[r2SCAN+U+rVV10] Br2F4Rb2W [I4/mmm]: mean Bader basin volume (Rb) = 27.6 Å³, mean Bader basin volume (W) = 12.0 Å³, mean Bader basin volume (Br) = 35.0 Å³, mean Bader basin volume (F) = 16.8 Å³
[r2SCAN] CrGa5Rh6 [Cmmm]: states at the Fermi level = 0.40 per eV per atom
[r2SCAN shifted to the HSE06 gap] Ca2O8Zr3 [C2/m]: refractive index at long wavelengths = 1.91, electronic permittivity = 3.64, refractive index at 589 nm = 1.94, birefringence at long wavelengths = 0.096, birefringence at 589 nm = 0.102, Abbe number = 40
[r2SCAN] Ca2In9Mg [P4/mmm]: formation energy = -0.3 eV per atom
[r2SCAN] AlGa2Pd8 [C2/m]: interband ε2 (0.5 eV) = 87, interband ε2 (0.75 eV) = 41, interband ε2 (1 eV) = 29, interband ε2 (1.25 eV) = 25, interband ε2 (1.5 eV) = 20, interband ε2 (2 eV) = 16
[r2SCAN] CuIrS2 [R-3m]: hole mass (in the ab plane) = 1.0 m_e, hole mass (along c) = 0.58 m_e
[r2SCAN+rVV10] Ce2BiN [P4/nmm]: net magnetic moment = 0.5 μB per atom
[r2SCAN shifted to the HSE06 gap] BiO4Ru [C2/c]: theoretical onset above band gap = 0.36 eV, onset of direct absorption at 10 per μm = 1.81 eV, direct absorption at 589 nm = 40 per μm, efficiency of an ideal solar cell 0.5 μm thick by direct absorption = 21.9 %